MS0 run on Sc3As2Se [C2/m], Sn_As center, substitution level 1/10 (remark: doubtful: it includes the strain energy of another functional's geometry) finished: substitution energy = 1.98 eV
r²SCAN+rVV10 run on PbZnSe2 [P63mc], Ag substituting for Pb, 1 in 8 (remark: doubtful) finished: substitution energy = 1.61 eV
r²SCAN run on ε-iron monosilicide, Bi_Si center, substitution level 1/16 (remark: doubtful: it includes the strain energy of another functional's geometry) finished: substitution energy = 4.69 eV
r²SCAN run on Y2Pt3CuGe4 [C222], Ir substituting for Pt (4-fold site), 1 in 9 finished: substitution energy = 0.57 eV
BLYP run on AuNiBi [F-43m], Ag_Ni center, substitution level 1/8 (remark: doubtful: it includes the strain energy of another functional's geometry) finished: substitution energy = -0.03 eV
HSE run on Au4Zn3In [Pmma], Cd_In center, substitution level 1/4 finished: substitution energy = -0.21 eV
GGA-PBEsol run on ScTi5N6 [C2/m], S_N center (site 2 of 2), substitution level 1/24 finished: substitution energy = 2.67 eV
r²SCAN+D3(BJ) run on molybdenum dioxide [R3m], Se_O center (site 1 of 2), substitution level 1/24 finished: substitution energy = 2.63 eV
HSE run on Pt2Ge [P31m], Cu substituting for Ge (site 1 of 2), 1 in 9 (remark: doubtful: it includes the strain energy of another functional's geometry) finished: substitution energy = 1.99 eV
vdW-DF-cx run on Ba2LaTaO6 [R-3], Y substituting for Ba, 1 in 8 (remark: doubtful: it includes the strain energy of another functional's geometry) finished: substitution energy = 1.34 eV
N12 run on InGa7TeSe7 [P3m1], Cl_Se center (site 3 of 7), substitution level 1/21 (remark: doubtful: it includes the strain energy of another functional's geometry) finished: substitution energy = 0.89 eV
GGA-PBEsol run on cobalt phosphoselenide [Pca21], As_P center, substitution level 1/8 finished: substitution energy = 0.44 eV